Computed values

Calculations on WGe2 (I4/mmm, no. 139) (ε_biax = -2.4% in the (110) plane) with MACE-MPA-0 (machine-learned potential) yield a volume of 15 Å3/atom.
Calculations on Sb2AsS2 (C2/m, no. 12) (ε_biax = +1.5% in the (100) plane) with MN12-SX yield a computed minimum vertical band gap of 1.071 eV.